First-principles data

adlayer of TaCp on Al-terminated Al3Ta(110), simulation cell of 1.86 nm² in the surface plane by RPBE//rev-vdW-DF2 (remark: not checked against measurements; at best metastable in rev-vdW-DF2; a forced packing, past saturation) => mean formation energy per adsorbate at 4.8 per nm², against Ta(s), CH4(g) and H2(g) 7.50 eV
surface-bound NH2 on the mixed Co/Si-terminated (100) plane of CoSi, simulation cell of 1.17 nm² in the surface plane by RPBE//rev-vdW-DF2 (remark: not checked against measurements) => mean reaction energy per adsorbate for forming the adlayer from NH3(g) and H2(g), at 0.9 nm⁻² -0.54 eV, mean reaction energy per adsorbate for forming the adlayer from NH3(g) and H2(g), at 3.4 nm⁻² -0.41 eV, mean reaction energy per adsorbate for forming the adlayer from NH3(g) and H2(g), at 5.1 nm⁻² -0.32 eV, mean reaction energy per adsorbate for forming the adlayer from NH3(g) and H2(g), at 6.8 nm⁻² -0.08 eV
W(110) slab with a SiH3 adsorbate layer, simulation cell of 1.14 nm² in the surface plane by r2SCAN+rVV10//rev-vdW-DF2 => mean reaction energy per adsorbate for forming the adlayer from SiH4(g) and H2(g), at 0.9 nm⁻² -2.69 eV, mean reaction energy per adsorbate for forming the adlayer from SiH4(g) and H2(g), at 3.5 nm⁻² -2.88 eV, mean reaction energy per adsorbate for forming the adlayer from SiH4(g) and H2(g), at 4.4 nm⁻² -2.79 eV
an adlayer of (CH3)3CN on Si-terminated Mo5Si3(110), 1.68 nm² cell by optB88-vdW//rev-vdW-DF2 (remark: not checked against measurements) => adlayer formation energy per adsorbate at 0.6 nm⁻², from CH4(g), NH3(g) and H2(g) 1.31 eV, adlayer formation energy per adsorbate at 1.2 nm⁻², from CH4(g), NH3(g) and H2(g) 1.31 eV, adlayer formation energy per adsorbate at 1.8 nm⁻², from CH4(g), NH3(g) and H2(g) 1.30 eV, adlayer formation energy per adsorbate at 2.4 nm⁻², from CH4(g), NH3(g) and H2(g) 1.40 eV, adlayer formation energy per adsorbate at 3.0 nm⁻², from CH4(g), NH3(g) and H2(g) 1.59 eV, adlayer formation energy per adsorbate at 3.6 nm⁻², from CH4(g), NH3(g) and H2(g) 1.85 eV
CN adlayer on Al-terminated RuAl(100), simulation cell of 1.07 nm² in the surface plane by RPBE//rev-vdW-DF2 (remark: not checked against measurements; the surface itself rearranges; at best metastable in rev-vdW-DF2; may be far too high, as forms that rebuild the surface were set aside) => adlayer formation energy per adsorbate at 11.2 nm⁻², from CH4(g), NH3(g) and H2(g) 3.24 eV
adlayer of MoCp on Mo/Si-terminated tetragonal MoSi2(110), simulation cell of 1.25 nm² in the surface plane by rev-vdW-DF2 (remark: not checked against measurements; the surface itself rearranges) => mean formation energy per adsorbate at 3.2 per nm², against Mo(s), CH4(g) and H2(g) 4.76 eV
Ir(211) slab with an OH adsorbate layer, simulation cell of 1.09 nm² in the surface plane by optB88-vdW//rev-vdW-DF2 => mean reaction energy per adsorbate for forming the adlayer from H2O(g) and H2(g), at 0.9 nm⁻² -0.71 eV, mean reaction energy per adsorbate for forming the adlayer from H2O(g) and H2(g), at 3.7 nm⁻² -0.55 eV, mean reaction energy per adsorbate for forming the adlayer from H2O(g) and H2(g), at 5.5 nm⁻² -0.46 eV, mean reaction energy per adsorbate for forming the adlayer from H2O(g) and H2(g), at 12.8 nm⁻² -0.25 eV, mean reaction energy per adsorbate for forming the adlayer from H2O(g) and H2(g), at 14.6 nm⁻² -0.15 eV, mean reaction energy per adsorbate for forming the adlayer from H2O(g) and H2(g), at 16.4 nm⁻² -0.06 eV
N/RhSi(011) with Si termination (MnP-type, b < a < c setting), simulation cell of 1.58 nm² in the surface plane by RPBE//rev-vdW-DF2 (remark: not checked against measurements) => mean energy of formation per adsorbate from N2(g) at 0.6 per nm² 1.02 eV
adlayer of acac on Sc/Si-terminated ScSi(010) (axes c < a < b), 1.6 nm² cell, acac: acetylacetonate by r2SCAN+rVV10//rev-vdW-DF2 (remark: not checked against measurements) => adlayer formation energy per adsorbate at 0.6 nm⁻², from CH4(g), H2O(g) and H2(g) 2.74 eV, adlayer formation energy per adsorbate at 2.5 nm⁻², from CH4(g), H2O(g) and H2(g) 2.63 eV, adlayer formation energy per adsorbate at 3.1 nm⁻², from CH4(g), H2O(g) and H2(g) 2.77 eV
atomic bromine overlayer on the molybdenum (110) surface, simulation cell of 1.12 nm² in the surface plane by rev-vdW-DF2 => mean energy of formation per adsorbate from Br2(g) at 0.9 per nm² -2.81 eV, mean energy of formation per adsorbate from Br2(g) at 1.8 per nm² -2.84 eV, mean energy of formation per adsorbate from Br2(g) at 3.6 per nm² -2.85 eV, mean energy of formation per adsorbate from Br2(g) at 5.3 per nm² -2.78 eV, mean energy of formation per adsorbate from Br2(g) at 6.2 per nm² -2.70 eV, mean energy of formation per adsorbate from Br2(g) at 7.1 per nm² -2.67 eV
H/Al3Sc(111) adlayer system with atomic H on the mixed Al/Sc termination, simulation cell of 1.16 nm² in the surface plane by optB88-vdW//rev-vdW-DF2 (remark: not checked against measurements) => mean energy of formation per adsorbate from H2(g) at 0.9 per nm² -0.43 eV, mean energy of formation per adsorbate from H2(g) at 3.4 per nm² -0.40 eV, mean energy of formation per adsorbate from H2(g) at 6.9 per nm² -0.34 eV, mean energy of formation per adsorbate from H2(g) at 10.3 per nm² -0.27 eV, mean energy of formation per adsorbate from H2(g) at 13.8 per nm² -0.22 eV, mean energy of formation per adsorbate from H2(g) at 17.2 per nm² -0.12 eV
an adlayer of SiF on Si-terminated NiSi2(111), 1.15 nm² cell by optB88-vdW//rev-vdW-DF2 (remark: not checked against measurements; the surface itself rearranges) => adlayer formation energy per adsorbate at 11.3 nm⁻², from HF(g), SiH4(g) and H2(g) -1.17 eV